First-principles data

Al$_{2}$BP$_{3}$ in Imm2 (ε$_{biax}$ = +0.75% in the (001) plane) was studied in DD-r²SCANH, where its theoretical smallest direct gap equals 1.988 eV.
ZnAg$_{2}$GeTe$_{4}$ in I-4 ([100], [001] shear strain component = +1.2%) was studied in revTPSS, where its theoretical smallest direct gap equals 0.205 eV.